Simulation summary

B on Mg's site next to interstitial H in MgO (Fm-3m) (charge +2, atom: O with 1 H at 0.98 Å and 5 Mg at 2.14 to 2.19 Å, 1.0 Å from the defect) was studied in HSE06 ΔSCF on r²SCAN geometries (remark: such values missed their lab check), where its O 1s core-level shift relative to the perfect crystal equals 3.21 eV. The O atom (of those within 4 Å) whose 1s level changes most at an O vacancy (charge +2) in amorphous In-Ga-Zn-O (In:Ga:Zn = 1:2:1) was studied in r²SCAN ΔSCF (remark: not checked against measurements; a learned potential made the glass; without the cell's charged background, about 0.2 eV higher per unit of positive charge; some sites include a lasting rearrangement of the glass), where its mean shift in O 1s core-electron binding energy (ΔCEBE) across 16 sites, measured from the oxygen average in the defect-free film equals 0.35 eV, its O 1s binding energy minus its mean over O atoms in the defect-free film, lowest of 16 sites equals -0.48 eV and its O 1s chemical shift with respect to the average O 1s binding energy in the defect-free film, highest of 16 sites equals 0.95 eV. Within HSE06 ΔSCF on r²SCAN geometries, an O atom (neighbours Ga at 1.83 Å (which has 4 O), In at 2.18 Å (5 O), In at 2.21 Å (5 O); 2.43 Å from the defect) at interstitial H (charge -1; as H on metal; nearest metals Ga at 1.6 Å, In at 2.5 Å, In at 2.7 Å, Ga at 3.2 Å and Ga at 3.3 Å) in amorphous In-Ga-Zn oxide (In:Ga:Zn = 3:2:1) (remark: not checked against measurements; a learned potential made the glass; usually not the lowest form at this charge; includes a lasting rearrangement of the glass; without the cell's charged background, about 0.2 eV higher per unit of positive charge) is found to have an O 1s XPS binding energy shift vs. the mean over O atoms in the defect-free film of 0.05 eV. A surface O atom (bonded to 4 La; 0.8 Å below the adsorbate-free surface's top heavy atom; one of 3 alike) beside the adsorbed product of the step HfCl4 → HfCl3* + Cl* on pristine hexagonal La2O3(0001) (surface concentration Γ = 0.83 nm⁻²) was studied in HSE06 ΔSCF on r²SCAN+rVV10 geometries (remark: its lab check passed, but had no case like this; the substrate's O line converged slowly; the product may have lower forms; a little less sure, as it converged slowly), where its O 1s core-level shift with respect to the substrate line equals -0.05 eV.